Simulation summary

| compound | case | method | remark | Hf 4f7/2 binding energy shift relative to the substrate peak [eV] |
|---|---|---|---|---|
| a-HfO2 with OH coverage of 6.7 nm⁻² | surface Hf atom (bonded to 6 O, and to O of the adsorbate; 3.1 Å below the adsorbate-free surface's top heavy atom) beside reacted BuPO3H2 (split into C4H10O3P (on Hf) and H (on O)), areal coverage of 0.42 per square nanometer | HSE06 ΔSCF on r²SCAN+rVV10 geometries | its lab check passed, but had no case like this; one small patch, and a learned potential made the glass; other products may be lower; less sure for a transition metal in a compound | 0.54 |